compound; space group; case; method; remark; hole conductivity effective mass (directional harmonic mean) [m₀]
aluminum bismuth oxide (AlBiO₃); C2/m, #12; (001)-plane biaxial strain: +2%; TASK; doubtful; 2.544